{"compound": "orthorhombic AuNa2Sb", "space_group": "Cmcm", "system": "holes", "method": "HSE06 + SOC", "Seebeck coefficient at 900 K and a carrier concentration of 1e+18 cm⁻³ [μV K⁻¹]": -7, "Seebeck coefficient at 900 K and a carrier concentration of 1e+19 cm⁻³ [μV K⁻¹]": 388, "Seebeck coefficient at 900 K and a carrier concentration of 1e+20 cm⁻³ [μV K⁻¹]": 289, "Seebeck coefficient at 900 K and a carrier concentration of 1e+21 cm⁻³ [μV K⁻¹]": 130}
{"compound": "orthorhombic VLa3PbO8", "space_group": "Cmcm", "system": "electrons as charge carriers", "method": "HSE06 + SOC", "Seebeck coefficient at 900 K and a carrier concentration of 1e+18 cm⁻³ [μV K⁻¹]": -800, "Seebeck coefficient at 900 K and a carrier concentration of 1e+19 cm⁻³ [μV K⁻¹]": -601, "Seebeck coefficient at 900 K and a carrier concentration of 1e+20 cm⁻³ [μV K⁻¹]": -402, "Seebeck coefficient at 900 K and a carrier concentration of 1e+21 cm⁻³ [μV K⁻¹]": -200}
{"compound": "monoclinic Mo3Bi10O24", "space_group": "C2", "system": "electrons as charge carriers", "method": "r2SCAN + SOC", "Seebeck coefficient at 900 K and a carrier concentration of 1e+18 cm⁻³ [μV K⁻¹]": -745, "Seebeck coefficient at 900 K and a carrier concentration of 1e+19 cm⁻³ [μV K⁻¹]": -546, "Seebeck coefficient at 900 K and a carrier concentration of 1e+20 cm⁻³ [μV K⁻¹]": -348, "Seebeck coefficient at 900 K and a carrier concentration of 1e+21 cm⁻³ [μV K⁻¹]": -148}
{"compound": "tetragonal GaCuCl4", "space_group": "P-42c", "system": "holes", "method": "r2SCAN + SOC", "remark": "The holes are so heavy that they may hop rather than move in bands, which the calculation assumes", "Seebeck coefficient at 900 K and a carrier concentration of 1e+18 cm⁻³ [μV K⁻¹]": 885, "Seebeck coefficient at 900 K and a carrier concentration of 1e+19 cm⁻³ [μV K⁻¹]": 686, "Seebeck coefficient at 900 K and a carrier concentration of 1e+20 cm⁻³ [μV K⁻¹]": 488, "Seebeck coefficient at 900 K and a carrier concentration of 1e+21 cm⁻³ [μV K⁻¹]": 290}